NiCuZn2 in No. 47 by PBE → longest Cu–X distance (X = first-shell neighbor) 2.717 Å
MoSeTe in No. 156, P3m1 order with 14% unlike pairs by LDA → configurational energy (P-6m2 ordering taken as zero) -3.074 meV atom⁻¹
CuBr, ultrathin sheet by HSE06 → ionization potential 6.4 eV
Ga3AlP4 in No. 8, +3% biaxial strain in the (001) plane by PBE → longest P–X distance (X = first-shell neighbor) 2.434 Å, ε_zz (z normal to the (001) plane) -2.033 %
Bi2Te3 in R-3m, -1.5% biaxial strain in the (0001) plane by PBE+D3(BJ) → unit-cell edge length a 4.318 Å, c 30.61 Å, crystallographic density D_x 8.069 g/cc, mean distance to the closest neighbouring atom 3.090 Å, shortest Bi–X distance (X in the first shell) 3.056 Å, longest Bi–X distance (X = first-shell neighbor) 3.226 Å [measured: unstrained Bi2Te3 (rhombohedral, R-3m): density 7.85 g/cm³; unstrained Bi2Te3 (trigonal, R-3m): a = 4.376, c = 30.39 Å]
As, ultrathin sheet, +2% biaxial strain in its plane by PBEsol → mean in-plane stress (σ_xx + σ_yy)/2 (negative in compression) 1.466 N/m
O3-NaCrO2, at 5 GPa by PBE → unit-cell edge length a 2.992 Å, c 15.71 Å, crystallographic density D_x 4.375 g/cc, mean distance to the closest neighbouring atom 2.097 Å, average distance from the Cr site to its 6 nearest neighbors 2.016 Å [measured: NaCrO2 (α-NaFeO2 type, R-3m) at ambient pressure: a = 2.968, c = 15.94 Å]
TaNbC in No. 156, P3m1 order with 40% unlike pairs by PBE → formation enthalpy -0.6 eV per atom